Simulation summary

wolframite indium tantalate [#13] by DFT-r2SCAN -> explicit (electron-phonon) part of the temperature derivative of the energy gap at 300 K -0.67 meV/K, electron-phonon zero-point renormalization of the band gap (fixed lattice) -469 meV, vibrational correction to the static bandgap at 300 K without lattice expansion -579 meV
Zn2Mo3O8 [#186] by DFT-r2SCAN -> explicit (electron-phonon) part of the temperature derivative of the energy gap at 300 K -0.71 meV/K, electron-phonon zero-point renormalization of the band gap (fixed lattice) -629 meV, vibrational correction to the static bandgap at 300 K without lattice expansion -737 meV
Cu3NbSe2S2 [Cmm2] by DFT-r2SCAN -> temperature coefficient of the band gap at 300 K -0.22 meV/K, zero-point renormalisation (ZPR) of Eg -33 meV, ΔEg at 300 K relative to the static-lattice gap -79 meV, ΔEg (0 K → 300 K) -46 meV, average high-frequency dielectric constant ε∞ 6.60
Y3ScO6 [R-3] by DFT-r2SCAN -> explicit (electron-phonon) part of the temperature derivative of the energy gap at 300 K -0.79 meV/K, electron-phonon zero-point renormalization of the band gap (fixed lattice) -531 meV, vibrational correction to the static bandgap at 300 K without lattice expansion -654 meV
InAlO3 [#194] by DFT-r2SCAN -> thermal-expansion term (dE_g/dT)_TE at 300 K -0.13 meV/K, implicit (lattice dilation) part of the zero-point bandgap correction -60 meV, band gap shift at 300 K due to zero-point and thermal lattice expansion -77 meV
Lu4Hf3O12 [#2] by DFT-r2SCAN -> thermal-expansion term (dE_g/dT)_TE at 300 K -0.05 meV/K, implicit (lattice dilation) part of the zero-point bandgap correction -15 meV, band gap shift at 300 K due to zero-point and thermal lattice expansion -22 meV
MgZnTeSe [#160] by DFT-r2SCAN -> temperature coefficient of the band gap at 300 K -0.62 meV/K, zero-point renormalisation (ZPR) of Eg -97 meV, ΔEg at 300 K relative to the static-lattice gap -234 meV, ΔEg (0 K → 300 K) -137 meV, average high-frequency dielectric constant ε∞ 5.80
chalcopyrite zinc silicon phosphide by DFT-r2SCAN -> temperature coefficient of the band gap at 300 K -0.29 meV/K, zero-point renormalisation (ZPR) of Eg -63 meV, ΔEg at 300 K relative to the static-lattice gap -120 meV, ΔEg (0 K → 300 K) -57 meV, average high-frequency dielectric constant ε∞ 9.50 [experiment: electronic permittivity 9.68 (along c, 300 K, infrared reflectivity)]
ilmenite-type zinc metagermanate [#148] by DFT-r2SCAN -> explicit (electron-phonon) part of the temperature derivative of the energy gap at 300 K -0.58 meV/K, electron-phonon zero-point renormalization of the band gap (fixed lattice) -457 meV, vibrational correction to the static bandgap at 300 K without lattice expansion -544 meV
chalcopyrite copper aluminum ditelluride by DFT-r2SCAN -> temperature coefficient of the band gap at 300 K -0.48 meV/K, zero-point renormalisation (ZPR) of Eg -69 meV, ΔEg at 300 K relative to the static-lattice gap -170 meV, ΔEg (0 K → 300 K) -101 meV, average high-frequency dielectric constant ε∞ 8.60
Mg2CdS3 [Fdd2] by DFT-r2SCAN -> temperature coefficient of the band gap at 300 K -0.84 meV/K, zero-point renormalisation (ZPR) of Eg -207 meV, ΔEg at 300 K relative to the static-lattice gap -380 meV, ΔEg (0 K → 300 K) -173 meV, average high-frequency dielectric constant ε∞ 4.20
half-Heusler YNiBi by DFT-r2SCAN -> temperature coefficient of the band gap at 300 K -0.18 meV/K, zero-point renormalisation (ZPR) of Eg -21 meV, ΔEg at 300 K relative to the static-lattice gap -60 meV, ΔEg (0 K → 300 K) -39 meV, average high-frequency dielectric constant ε∞ 19.60
orthorhombic cadmium diphosphide by DFT-r2SCAN -> explicit (electron-phonon) part of the temperature derivative of the energy gap at 300 K -0.44 meV/K, electron-phonon zero-point renormalization of the band gap (fixed lattice) -75 meV, vibrational correction to the static bandgap at 300 K without lattice expansion -168 meV
chalcopyrite GaAs0.5P0.5 by DFT-r2SCAN -> explicit (electron-phonon) part of the temperature derivative of the energy gap at 300 K -0.30 meV/K, electron-phonon zero-point renormalization of the band gap (fixed lattice) -49 meV, vibrational correction to the static bandgap at 300 K without lattice expansion -113 meV
Sr2ZnS3 [#62] by DFT-r2SCAN -> explicit (electron-phonon) part of the temperature derivative of the energy gap at 300 K -0.51 meV/K, electron-phonon zero-point renormalization of the band gap (fixed lattice) -160 meV, vibrational correction to the static bandgap at 300 K without lattice expansion -254 meV
beta-NaFeO2-type magnesium tin nitride by DFT-r2SCAN -> thermal-expansion term (dE_g/dT)_TE at 300 K -0.06 meV/K, implicit (lattice dilation) part of the zero-point bandgap correction -35 meV, band gap shift at 300 K due to zero-point and thermal lattice expansion -41 meV
orthorhombic calcium zirconate [#62] by DFT-r2SCAN -> thermal-expansion term (dE_g/dT)_TE at 300 K -0.06 meV/K, implicit (lattice dilation) part of the zero-point bandgap correction -15 meV, band gap shift at 300 K due to zero-point and thermal lattice expansion -24 meV
beta-germanium nitride [#176] by DFT-r2SCAN -> temperature coefficient of the band gap at 300 K -0.65 meV/K, zero-point renormalisation (ZPR) of Eg -436 meV, ΔEg at 300 K relative to the static-lattice gap -540 meV, ΔEg (0 K → 300 K) -104 meV, average high-frequency dielectric constant ε∞ 4.80
calcite-type gallium borate by DFT-r2SCAN -> explicit (electron-phonon) part of the temperature derivative of the energy gap at 300 K -0.78 meV/K, electron-phonon zero-point renormalization of the band gap (fixed lattice) -628 meV, vibrational correction to the static bandgap at 300 K without lattice expansion -745 meV
Sc2TiO5 [#36] by DFT-r2SCAN -> thermal-expansion term (dE_g/dT)_TE at 300 K -0.04 meV/K, implicit (lattice dilation) part of the zero-point bandgap correction -17 meV, band gap shift at 300 K due to zero-point and thermal lattice expansion -22 meV
3R-molybdenum disulfide by DFT-r2SCAN -> explicit (electron-phonon) part of the temperature derivative of the energy gap at 300 K -0.19 meV/K, electron-phonon zero-point renormalization of the band gap (fixed lattice) -45 meV, vibrational correction to the static bandgap at 300 K without lattice expansion -78 meV
chalcopyrite cadmium tin phosphide by DFT-r2SCAN -> temperature coefficient of the band gap at 300 K -0.30 meV/K, zero-point renormalisation (ZPR) of Eg -62 meV, ΔEg at 300 K relative to the static-lattice gap -120 meV, ΔEg (0 K → 300 K) -58 meV, average high-frequency dielectric constant ε∞ 10.60 [experiment: electronic permittivity 10 (chalcopyrite, 300 K, unpolarized, infrared)]
Na3AlP2 [#72] by DFT-r2SCAN -> explicit (electron-phonon) part of the temperature derivative of the energy gap at 300 K -0.51 meV/K, electron-phonon zero-point renormalization of the band gap (fixed lattice) -168 meV, vibrational correction to the static bandgap at 300 K without lattice expansion -268 meV
Y2HfS5 [#62] by DFT-r2SCAN -> explicit (electron-phonon) part of the temperature derivative of the energy gap at 300 K -0.35 meV/K, electron-phonon zero-point renormalization of the band gap (fixed lattice) -106 meV, vibrational correction to the static bandgap at 300 K without lattice expansion -169 meV
YAgO2 [P63/mmc] by DFT-r2SCAN -> thermal-expansion term (dE_g/dT)_TE at 300 K -0.07 meV/K, implicit (lattice dilation) part of the zero-point bandgap correction -24 meV, band gap shift at 300 K due to zero-point and thermal lattice expansion -36 meV
BaSr2O3 [#164] by DFT-r2SCAN -> temperature coefficient of the band gap at 300 K -0.39 meV/K, zero-point renormalisation (ZPR) of Eg -357 meV, ΔEg at 300 K relative to the static-lattice gap -399 meV, ΔEg (0 K → 300 K) -42 meV, average high-frequency dielectric constant ε∞ 3.70
α-PbO2-type magnesium fluoride by DFT-r2SCAN -> thermal-expansion term (dE_g/dT)_TE at 300 K -0.23 meV/K, implicit (lattice dilation) part of the zero-point bandgap correction -83 meV, band gap shift at 300 K due to zero-point and thermal lattice expansion -116 meV
Ge(TeO3)2 [P21/c] by DFT-r2SCAN -> explicit (electron-phonon) part of the temperature derivative of the energy gap at 300 K -1.04 meV/K, electron-phonon zero-point renormalization of the band gap (fixed lattice) -544 meV, vibrational correction to the static bandgap at 300 K without lattice expansion -724 meV
ordered Hf0.25Zr0.75O2 [#121] by DFT-r2SCAN -> thermal-expansion term (dE_g/dT)_TE at 300 K -0.07 meV/K, implicit (lattice dilation) part of the zero-point bandgap correction -27 meV, band gap shift at 300 K due to zero-point and thermal lattice expansion -38 meV
HgBeSe2 [Pna21] by DFT-r2SCAN -> temperature coefficient of the band gap at 300 K -0.29 meV/K, zero-point renormalisation (ZPR) of Eg -91 meV, ΔEg at 300 K relative to the static-lattice gap -146 meV, ΔEg (0 K → 300 K) -55 meV, average high-frequency dielectric constant ε∞ 7.70
2H-molybdenum ditelluride [#194] by DFT-r2SCAN -> explicit (electron-phonon) part of the temperature derivative of the energy gap at 300 K -0.22 meV/K, electron-phonon zero-point renormalization of the band gap (fixed lattice) -29 meV, vibrational correction to the static bandgap at 300 K without lattice expansion -76 meV
ordered W0.75Mo0.25S2 [#187] by DFT-r2SCAN -> explicit (electron-phonon) part of the temperature derivative of the energy gap at 300 K -0.19 meV/K, electron-phonon zero-point renormalization of the band gap (fixed lattice) -37 meV, vibrational correction to the static bandgap at 300 K without lattice expansion -72 meV